β-silicon nitride, at a temperature of 600 K by r2SCAN -> median velocity of phonons carrying heat along the best-conducting direction 4.9 km s⁻¹, median lifetime of heat-carrying phonons along the direction of highest thermal conductivity 9.3 ps